Relaxed structures from a DFT study of the reaction AsH2C(CH3)3(g) → AsHC(CH3)3* + H* (dissociative adsorption; AsHC(CH3)3 goes to the Ga atom and H to the P atom) at the two atoms of one dimer (bare Ga and bare P) on clean GaP(001)-2×4 with mixed dimers

They can include metastable forms, forms that only their symmetry keeps from distorting, and reference structures, such as a clean host or a free molecule. Many lattices were held, and may come from another functional. Learned potentials proposed many of the starting structures, and made any amorphous part.

A slab (1 As, 4 C, 50 Ga, 35 H and 50 P atoms), relaxed in r2SCAN+rVV10 with the first 56 atoms held:
140
Lattice="15.3776 0 0 0 15.3776 0 0 0 27.5" pbc="T T F"
H 0.835 0 6
H 3.01 0 6
H 6.854 0 6
H 8.524 0 6
H 10.698 0 6
H 14.543 0 6
H 3.01 3.844 6
H 4.679 3.844 6
H 6.854 3.844 6
H 10.698 3.844 6
H 12.368 3.844 6
H 14.543 3.844 6
H 0.835 7.689 6
H 3.01 7.689 6
H 6.854 7.689 6
H 8.524 7.689 6
H 10.698 7.689 6
H 14.543 7.689 6
H 3.01 11.533 6
H 4.679 11.533 6
H 6.854 11.533 6
H 10.698 11.533 6
H 12.368 11.533 6
H 14.543 11.533 6
P 1.922 0 6.929
P 5.767 0 6.929
P 9.611 0 6.929
P 13.455 0 6.929
P 1.922 3.844 6.929
P 5.767 3.844 6.929
P 9.611 3.844 6.929
P 13.455 3.844 6.929
P 1.922 7.689 6.929
P 5.767 7.689 6.929
P 9.611 7.689 6.929
P 13.455 7.689 6.929
P 1.922 11.533 6.929
P 5.767 11.533 6.929
P 9.611 11.533 6.929
P 13.455 11.533 6.929
Ga 1.922 1.922 8.288
Ga 5.767 1.922 8.288
Ga 9.611 1.922 8.288
Ga 13.455 1.922 8.288
Ga 1.922 5.767 8.288
Ga 5.767 5.767 8.288
Ga 9.611 5.767 8.288
Ga 13.455 5.767 8.288
Ga 1.922 9.611 8.288
Ga 5.767 9.611 8.288
Ga 9.611 9.611 8.288
Ga 13.455 9.611 8.288
Ga 1.922 13.455 8.288
Ga 5.767 13.455 8.288
Ga 9.611 13.455 8.288
Ga 13.455 13.455 8.288
P 3.85 1.918 9.62
P 11.56 1.917 9.62
P 7.705 1.975 9.626
P 7.705 5.724 9.601
P 3.85 5.772 9.624
P 11.561 5.779 9.627
P 3.849 9.6 9.617
P 11.562 9.599 9.618
P 7.705 9.655 9.629
P 7.704 13.409 9.6
P 3.85 13.459 9.625
P 11.561 13.466 9.627
P 0.02 1.958 9.732
P 0.02 5.738 9.742
P 0.02 9.641 9.732
P 0.02 13.428 9.739
Ga 3.909 0.005 10.94
Ga 3.913 7.692 10.947
Ga 7.738 7.673 10.905
Ga 7.736 15.367 10.881
Ga 11.66 0.011 10.951
Ga 3.915 3.841 10.998
Ga 11.529 3.843 10.992
Ga 7.763 3.87 11.023
Ga 11.663 7.697 10.959
Ga 3.915 11.521 10.992
Ga 11.53 11.523 10.986
Ga 7.765 11.551 11.021
Ga 0.04 0.01 11.123
Ga 0.045 7.695 11.135
Ga 0.079 3.843 11.201
Ga 0.079 11.53 11.191
P 5.832 7.639 12.233
P 9.689 7.645 12.189
P 5.836 15.334 12.221
P 9.679 15.336 12.181
P 5.859 3.888 12.376
P 9.626 3.889 12.407
P 5.857 11.564 12.368
P 9.63 11.564 12.402
P 2.06 0.039 12.499
P 13.394 3.825 12.532
P 2.068 7.716 12.507
P 13.398 11.502 12.524
P 13.456 0.041 12.556
P 2.088 3.829 12.582
P 13.455 7.718 12.563
P 2.084 11.505 12.572
Ga 3.147 5.802 13.433
Ga 12.358 5.79 13.432
Ga 3.112 13.487 13.39
Ga 12.386 13.475 13.388
Ga 3.244 1.903 13.522
Ga 12.24 1.915 13.53
Ga 3.255 9.581 13.531
Ga 12.234 9.591 13.54
Ga 9.553 1.841 13.593
Ga 5.918 1.856 13.602
Ga 5.938 9.538 13.608
Ga 9.539 9.521 13.602
Ga 5.679 5.835 13.818
Ga 9.819 5.859 13.8
Ga 5.618 13.507 13.797
Ga 9.881 13.526 13.788
Ga 7.747 14.466 14.712
Ga 7.748 6.733 14.937
P 7.743 1.433 15.094
P 7.744 9.138 15.113
H 9.338 3.874 16.499
H 6.901 3.613 17.189
C 9.611 4.068 17.54
As 7.978 6.385 17.463
H 10.484 4.729 17.554
H 9.904 3.11 17.986
H 9.048 7.286 18.03
C 7.211 3.763 18.226
C 8.443 4.653 18.328
H 6.857 6.852 18.361
H 7.445 2.772 18.634
H 6.372 4.173 18.796
C 8.828 4.892 19.783
H 9.707 5.535 19.872
H 9.067 3.93 20.254
H 8.01 5.345 20.35

A slab (1 As, 4 C, 50 Ga, 35 H and 50 P atoms), relaxed in r2SCAN+rVV10 with the first 56 atoms held:
140
Lattice="15.3776 0 0 0 15.3776 0 0 0 27.5" pbc="T T F"
H 0.835 0 6
H 3.01 0 6
H 6.854 0 6
H 8.524 0 6
H 10.698 0 6
H 14.543 0 6
H 3.01 3.844 6
H 4.679 3.844 6
H 6.854 3.844 6
H 10.698 3.844 6
H 12.368 3.844 6
H 14.543 3.844 6
H 0.835 7.689 6
H 3.01 7.689 6
H 6.854 7.689 6
H 8.524 7.689 6
H 10.698 7.689 6
H 14.543 7.689 6
H 3.01 11.533 6
H 4.679 11.533 6
H 6.854 11.533 6
H 10.698 11.533 6
H 12.368 11.533 6
H 14.543 11.533 6
P 1.922 0 6.929
P 5.767 0 6.929
P 9.611 0 6.929
P 13.455 0 6.929
P 1.922 3.844 6.929
P 5.767 3.844 6.929
P 9.611 3.844 6.929
P 13.455 3.844 6.929
P 1.922 7.689 6.929
P 5.767 7.689 6.929
P 9.611 7.689 6.929
P 13.455 7.689 6.929
P 1.922 11.533 6.929
P 5.767 11.533 6.929
P 9.611 11.533 6.929
P 13.455 11.533 6.929
Ga 1.922 1.922 8.288
Ga 5.767 1.922 8.288
Ga 9.611 1.922 8.288
Ga 13.455 1.922 8.288
Ga 1.922 5.767 8.288
Ga 5.767 5.767 8.288
Ga 9.611 5.767 8.288
Ga 13.455 5.767 8.288
Ga 1.922 9.611 8.288
Ga 5.767 9.611 8.288
Ga 9.611 9.611 8.288
Ga 13.455 9.611 8.288
Ga 1.922 13.455 8.288
Ga 5.767 13.455 8.288
Ga 9.611 13.455 8.288
Ga 13.455 13.455 8.288
P 3.851 1.923 9.622
P 11.56 1.92 9.621
P 7.705 1.973 9.626
P 7.704 5.721 9.603
P 3.851 5.772 9.626
P 11.56 5.776 9.628
P 3.85 9.595 9.624
P 11.562 9.593 9.624
P 7.705 9.652 9.627
P 7.704 13.41 9.599
P 3.847 13.467 9.62
P 11.563 13.474 9.623
P 0.021 1.961 9.735
P 0.021 5.737 9.745
P 0.02 9.638 9.731
P 0.02 13.431 9.738
Ga 3.905 0.01 10.94
Ga 7.736 7.672 10.903
Ga 7.736 15.367 10.884
Ga 11.661 0.015 10.953
Ga 3.915 3.845 11.007
Ga 11.53 3.843 11
Ga 7.763 3.864 11.027
Ga 3.921 7.682 10.959
Ga 11.652 7.685 10.967
Ga 3.911 11.531 10.978
Ga 7.764 11.548 11.012
Ga 11.531 11.532 10.971
Ga 0.04 0.012 11.125
Ga 0.046 7.694 11.134
Ga 0.079 3.843 11.213
Ga 0.08 11.529 11.176
P 5.844 7.622 12.247
P 9.675 7.629 12.2
P 5.832 15.336 12.218
P 9.681 15.34 12.182
P 5.85 11.587 12.346
P 5.862 3.894 12.384
P 9.623 3.893 12.413
P 9.634 11.587 12.38
P 2.058 0.041 12.501
P 13.389 3.832 12.538
P 2.067 7.681 12.513
P 13.405 11.52 12.515
P 13.456 0.044 12.557
P 2.094 3.837 12.589
P 13.456 7.686 12.565
P 2.076 11.521 12.566
Ga 3.113 13.5 13.403
Ga 12.383 13.489 13.4
Ga 3.246 1.91 13.525
Ga 12.236 1.921 13.536
Ga 3.203 5.781 13.487
Ga 12.305 5.772 13.472
Ga 3.177 9.573 13.465
Ga 12.315 9.586 13.469
Ga 9.548 1.845 13.599
Ga 5.92 1.857 13.604
Ga 9.718 9.546 13.551
Ga 5.774 9.563 13.554
Ga 9.737 5.854 13.844
Ga 5.617 13.514 13.796
Ga 9.879 13.532 13.788
Ga 5.776 5.833 13.873
Ga 7.745 14.466 14.704
P 7.744 8.994 14.832
P 7.738 1.417 15.089
Ga 7.767 6.527 15.303
H 7.769 9.705 16.056
H 7.933 3.854 16.712
H 10.216 4.953 16.907
As 7.937 6.833 17.732
C 7.846 3.89 17.802
C 10.094 4.972 17.995
H 6.465 6.514 17.978
H 6.782 3.944 18.052
H 8.235 2.936 18.185
H 10.536 4.051 18.398
C 8.623 5.055 18.39
H 10.667 5.819 18.387
C 8.489 5.071 19.91
H 7.444 5.154 20.221
H 8.888 4.136 20.326
H 9.042 5.902 20.357

A slab (1 As, 4 C, 50 Ga, 35 H and 50 P atoms), relaxed in r2SCAN+rVV10 with the first 56 atoms held:
140
Lattice="15.3776 0 0 0 15.3776 0 0 0 27.5" pbc="T T F"
H 0.835 0 6
H 3.01 0 6
H 6.854 0 6
H 8.524 0 6
H 10.698 0 6
H 14.543 0 6
H 3.01 3.844 6
H 4.679 3.844 6
H 6.854 3.844 6
H 10.698 3.844 6
H 12.368 3.844 6
H 14.543 3.844 6
H 0.835 7.689 6
H 3.01 7.689 6
H 6.854 7.689 6
H 8.524 7.689 6
H 10.698 7.689 6
H 14.543 7.689 6
H 3.01 11.533 6
H 4.679 11.533 6
H 6.854 11.533 6
H 10.698 11.533 6
H 12.368 11.533 6
H 14.543 11.533 6
P 1.922 0 6.929
P 5.767 0 6.929
P 9.611 0 6.929
P 13.455 0 6.929
P 1.922 3.844 6.929
P 5.767 3.844 6.929
P 9.611 3.844 6.929
P 13.455 3.844 6.929
P 1.922 7.689 6.929
P 5.767 7.689 6.929
P 9.611 7.689 6.929
P 13.455 7.689 6.929
P 1.922 11.533 6.929
P 5.767 11.533 6.929
P 9.611 11.533 6.929
P 13.455 11.533 6.929
Ga 1.922 1.922 8.288
Ga 5.767 1.922 8.288
Ga 9.611 1.922 8.288
Ga 13.455 1.922 8.288
Ga 1.922 5.767 8.288
Ga 5.767 5.767 8.288
Ga 9.611 5.767 8.288
Ga 13.455 5.767 8.288
Ga 1.922 9.611 8.288
Ga 5.767 9.611 8.288
Ga 9.611 9.611 8.288
Ga 13.455 9.611 8.288
Ga 1.922 13.455 8.288
Ga 5.767 13.455 8.288
Ga 9.611 13.455 8.288
Ga 13.455 13.455 8.288
P 3.851 1.917 9.621
P 11.561 1.916 9.62
P 7.705 1.972 9.627
P 7.705 5.72 9.602
P 3.85 5.773 9.626
P 11.561 5.777 9.628
P 3.849 9.601 9.616
P 11.562 9.598 9.618
P 7.705 9.656 9.628
P 7.704 13.408 9.601
P 3.85 13.458 9.627
P 11.561 13.465 9.627
P 0.02 1.959 9.732
P 0.02 5.738 9.742
P 0.02 9.642 9.732
P 0.02 13.428 9.739
Ga 3.911 0.004 10.943
Ga 3.904 7.695 10.948
Ga 7.738 7.672 10.898
Ga 7.735 15.365 10.886
Ga 11.659 0.009 10.95
Ga 3.916 3.841 11
Ga 11.529 3.841 10.993
Ga 7.766 3.865 11.026
Ga 11.664 7.695 10.958
Ga 3.912 11.518 10.993
Ga 11.529 11.522 10.987
Ga 7.765 11.551 11.023
Ga 0.04 0.01 11.122
Ga 0.043 7.695 11.134
Ga 0.082 3.843 11.202
Ga 0.079 11.53 11.191
P 5.829 7.637 12.223
P 9.687 7.639 12.187
P 5.836 15.325 12.227
P 9.68 15.331 12.184
P 5.861 3.882 12.377
P 9.627 3.881 12.412
P 5.856 11.559 12.37
P 9.63 11.56 12.404
P 2.06 0.039 12.5
P 13.395 3.829 12.533
P 2.064 7.715 12.509
P 13.398 11.504 12.524
P 13.456 0.04 12.556
P 2.091 3.83 12.584
P 13.455 7.719 12.564
P 2.082 11.499 12.574
Ga 3.152 5.803 13.434
Ga 12.358 5.792 13.431
Ga 3.103 13.484 13.386
Ga 12.386 13.476 13.392
Ga 3.247 1.904 13.529
Ga 12.247 1.918 13.532
Ga 3.259 9.573 13.537
Ga 12.237 9.594 13.536
Ga 5.925 1.849 13.605
Ga 9.566 1.832 13.602
Ga 5.952 9.531 13.603
Ga 9.549 9.515 13.6
Ga 5.686 5.838 13.809
Ga 9.823 5.853 13.804
Ga 5.606 13.496 13.806
Ga 9.879 13.521 13.791
Ga 7.741 14.454 14.716
Ga 7.755 6.732 14.93
P 7.748 1.419 15.096
P 7.753 9.135 15.112
H 6.453 3.767 16.737
H 9.002 3.743 16.813
As 7.733 6.377 17.455
C 6.438 3.884 17.824
C 8.955 3.86 17.899
H 5.527 4.419 18.109
H 9.856 4.379 18.238
H 8.858 7.044 18.212
H 6.598 7.077 18.164
H 6.391 2.878 18.256
H 8.957 2.854 18.332
C 7.689 4.594 18.334
C 7.646 4.767 19.846
H 6.755 5.313 20.167
H 8.527 5.296 20.22
H 7.624 3.778 20.321

A slab (1 As, 4 C, 50 Ga, 35 H and 50 P atoms), relaxed in r2SCAN+rVV10 with the first 56 atoms held:
140
Lattice="15.3776 0 0 0 15.3776 0 0 0 27.5" pbc="T T F"
H 0.835 0 6
H 3.01 0 6
H 6.854 0 6
H 8.524 0 6
H 10.698 0 6
H 14.543 0 6
H 3.01 3.844 6
H 4.679 3.844 6
H 6.854 3.844 6
H 10.698 3.844 6
H 12.368 3.844 6
H 14.543 3.844 6
H 0.835 7.689 6
H 3.01 7.689 6
H 6.854 7.689 6
H 8.524 7.689 6
H 10.698 7.689 6
H 14.543 7.689 6
H 3.01 11.533 6
H 4.679 11.533 6
H 6.854 11.533 6
H 10.698 11.533 6
H 12.368 11.533 6
H 14.543 11.533 6
P 1.922 0 6.929
P 5.767 0 6.929
P 9.611 0 6.929
P 13.455 0 6.929
P 1.922 3.844 6.929
P 5.767 3.844 6.929
P 9.611 3.844 6.929
P 13.455 3.844 6.929
P 1.922 7.689 6.929
P 5.767 7.689 6.929
P 9.611 7.689 6.929
P 13.455 7.689 6.929
P 1.922 11.533 6.929
P 5.767 11.533 6.929
P 9.611 11.533 6.929
P 13.455 11.533 6.929
Ga 1.922 1.922 8.288
Ga 5.767 1.922 8.288
Ga 9.611 1.922 8.288
Ga 13.455 1.922 8.288
Ga 1.922 5.767 8.288
Ga 5.767 5.767 8.288
Ga 9.611 5.767 8.288
Ga 13.455 5.767 8.288
Ga 1.922 9.611 8.288
Ga 5.767 9.611 8.288
Ga 9.611 9.611 8.288
Ga 13.455 9.611 8.288
Ga 1.922 13.455 8.288
Ga 5.767 13.455 8.288
Ga 9.611 13.455 8.288
Ga 13.455 13.455 8.288
P 3.85 1.914 9.618
P 11.561 1.912 9.619
P 7.705 1.966 9.623
P 7.705 5.719 9.599
P 3.85 5.776 9.626
P 11.561 5.778 9.627
P 3.848 9.608 9.615
P 11.563 9.602 9.617
P 7.705 9.664 9.625
P 7.705 13.407 9.604
P 3.853 13.457 9.631
P 11.56 13.463 9.631
P 0.02 1.957 9.732
P 0.02 5.738 9.742
P 0.02 9.643 9.733
P 0.02 13.427 9.742
Ga 3.913 0.004 10.946
Ga 3.899 7.703 10.943
Ga 7.738 7.677 10.883
Ga 7.737 15.363 10.889
Ga 11.658 0.007 10.956
Ga 3.912 3.837 10.992
Ga 11.533 3.838 10.987
Ga 7.766 3.859 11.014
Ga 11.669 7.699 10.951
Ga 3.918 11.519 11.003
Ga 11.526 11.521 10.994
Ga 7.765 11.552 11.032
Ga 0.041 0.01 11.125
Ga 0.044 7.696 11.133
Ga 0.081 3.843 11.199
Ga 0.081 11.529 11.197
P 5.83 7.65 12.207
P 9.687 7.649 12.168
P 5.84 15.33 12.232
P 9.679 15.332 12.191
P 5.86 3.874 12.358
P 9.629 3.872 12.393
P 5.862 11.554 12.387
P 9.627 11.554 12.419
P 2.061 0.04 12.503
P 13.395 3.827 12.531
P 2.063 7.719 12.507
P 13.397 11.501 12.528
P 13.456 0.038 12.559
P 2.089 3.829 12.579
P 13.456 7.717 12.561
P 2.087 11.5 12.581
Ga 3.155 5.804 13.412
Ga 12.352 5.791 13.426
Ga 3.108 13.486 13.393
Ga 12.386 13.473 13.399
Ga 3.247 1.906 13.525
Ga 12.247 1.917 13.528
Ga 3.268 9.571 13.543
Ga 12.235 9.587 13.538
Ga 9.57 1.837 13.607
Ga 5.925 1.857 13.609
Ga 5.969 9.518 13.62
Ga 9.544 9.502 13.613
Ga 5.688 5.835 13.76
Ga 9.808 5.85 13.754
Ga 5.615 13.505 13.811
Ga 9.878 13.523 13.8
Ga 7.746 14.473 14.731
Ga 7.751 6.7 14.904
P 7.75 1.448 15.112
P 7.761 9.09 15.144
H 10.539 4.904 16.649
H 7.134 4.151 16.951
H 9.747 3.404 17.167
As 7.644 5.553 17.179
C 10.189 4.341 17.52
H 10.119 7.08 17.915
H 11.063 4.093 18.134
H 6.616 5.982 18.204
C 9.204 5.152 18.358
C 9.808 6.486 18.78
H 8.278 3.401 19.26
H 10.693 6.305 19.401
H 9.105 7.083 19.369
C 8.728 4.35 19.562
H 9.585 4.123 20.208
H 7.999 4.906 20.159

A slab (1 As, 4 C, 50 Ga, 35 H and 50 P atoms), relaxed in r2SCAN+rVV10 with the first 56 atoms held:
140
Lattice="15.3776 0 0 0 15.3776 0 0 0 27.5" pbc="T T F"
H 0.835 0 6
H 3.01 0 6
H 6.854 0 6
H 8.524 0 6
H 10.698 0 6
H 14.543 0 6
H 3.01 3.844 6
H 4.679 3.844 6
H 6.854 3.844 6
H 10.698 3.844 6
H 12.368 3.844 6
H 14.543 3.844 6
H 0.835 7.689 6
H 3.01 7.689 6
H 6.854 7.689 6
H 8.524 7.689 6
H 10.698 7.689 6
H 14.543 7.689 6
H 3.01 11.533 6
H 4.679 11.533 6
H 6.854 11.533 6
H 10.698 11.533 6
H 12.368 11.533 6
H 14.543 11.533 6
P 1.922 0 6.929
P 5.767 0 6.929
P 9.611 0 6.929
P 13.455 0 6.929
P 1.922 3.844 6.929
P 5.767 3.844 6.929
P 9.611 3.844 6.929
P 13.455 3.844 6.929
P 1.922 7.689 6.929
P 5.767 7.689 6.929
P 9.611 7.689 6.929
P 13.455 7.689 6.929
P 1.922 11.533 6.929
P 5.767 11.533 6.929
P 9.611 11.533 6.929
P 13.455 11.533 6.929
Ga 1.922 1.922 8.288
Ga 5.767 1.922 8.288
Ga 9.611 1.922 8.288
Ga 13.455 1.922 8.288
Ga 1.922 5.767 8.288
Ga 5.767 5.767 8.288
Ga 9.611 5.767 8.288
Ga 13.455 5.767 8.288
Ga 1.922 9.611 8.288
Ga 5.767 9.611 8.288
Ga 9.611 9.611 8.288
Ga 13.455 9.611 8.288
Ga 1.922 13.455 8.288
Ga 5.767 13.455 8.288
Ga 9.611 13.455 8.288
Ga 13.455 13.455 8.288
P 3.85 1.914 9.618
P 11.561 1.912 9.619
P 7.705 1.967 9.623
P 7.705 5.721 9.599
P 3.85 5.775 9.625
P 11.561 5.779 9.627
P 3.848 9.608 9.616
P 11.563 9.602 9.617
P 7.706 9.664 9.625
P 7.705 13.407 9.604
P 3.852 13.459 9.63
P 11.56 13.463 9.631
P 0.021 1.957 9.733
P 0.021 5.738 9.742
P 0.021 9.643 9.733
P 0.021 13.427 9.742
Ga 3.913 0.005 10.946
Ga 3.9 7.701 10.942
Ga 7.74 7.678 10.884
Ga 7.737 15.364 10.889
Ga 11.659 0.008 10.955
Ga 3.91 3.838 10.992
Ga 11.533 3.839 10.987
Ga 7.767 3.86 11.014
Ga 11.669 7.699 10.954
Ga 3.918 11.521 11.001
Ga 11.526 11.521 10.994
Ga 7.765 11.552 11.031
Ga 0.043 0.009 11.125
Ga 0.044 7.695 11.133
Ga 0.081 3.843 11.2
Ga 0.081 11.529 11.197
P 9.688 7.648 12.173
P 5.831 7.651 12.204
P 5.84 15.331 12.232
P 9.679 15.334 12.189
P 5.859 3.874 12.356
P 9.629 3.874 12.394
P 5.861 11.555 12.386
P 9.626 11.556 12.418
P 2.063 0.041 12.505
P 13.397 3.825 12.53
P 2.064 7.717 12.508
P 13.397 11.501 12.528
P 13.457 0.038 12.558
P 2.09 3.831 12.581
P 13.457 7.718 12.562
P 2.087 11.503 12.58
Ga 3.157 5.804 13.42
Ga 12.359 5.789 13.424
Ga 3.112 13.488 13.396
Ga 12.387 13.475 13.395
Ga 3.25 1.908 13.526
Ga 12.245 1.916 13.528
Ga 3.262 9.574 13.538
Ga 12.233 9.588 13.54
Ga 9.568 1.839 13.605
Ga 5.93 1.858 13.609
Ga 5.957 9.518 13.62
Ga 9.537 9.504 13.614
Ga 5.7 5.836 13.755
Ga 9.824 5.849 13.761
Ga 5.619 13.505 13.81
Ga 9.879 13.525 13.799
Ga 7.748 14.479 14.729
Ga 7.763 6.692 14.902
P 7.75 1.454 15.112
P 7.749 9.087 15.14
H 5.146 4.515 16.408
H 5.015 6.954 17.109
As 7.751 5.741 17.267
H 8.414 4.39 17.38
H 5.932 3.322 17.457
C 5.341 4.242 17.451
H 4.375 4.03 17.926
C 5.212 6.657 18.144
C 6.032 5.372 18.209
H 8.53 6.444 18.357
H 4.247 6.498 18.639
H 5.713 7.488 18.648
C 6.317 4.966 19.649
H 6.931 4.062 19.699
H 5.37 4.754 20.16
H 6.825 5.76 20.203
